DFT results

At the PBEsol level, Ca3BSbO3 (space group P63/mmc) (remark: doubtful) shows a c-axis lattice thermal conductivity at room temperature of 2.839 W/m-K.
According to r2SCAN, CuAu-ordered AlGaN₂ (remark: doubtful: two programs disagree under PBEsol) has a c-axis lattice thermal conductivity at room temperature of 122.3 W/m-K.
According to PBEsol, AlB2As3 (space group I-4m2) (remark: doubtful: two programs disagree under PBEsol) has a c-axis lattice thermal conductivity at room temperature of 54.88 W/m-K.
At the PBEsol level, GaAlAs2 (space group P3m1) (+1.5% biaxial strain in the (0001) plane) (remark: doubtful: two programs disagree under PBEsol) shows a c-axis lattice thermal conductivity at room temperature of 28.78 W/m-K. Experimentally, unstrained Al0.5Ga0.5As (alloy, F-43m) has a thermal conductivity of 11 W/(m K) (alloy).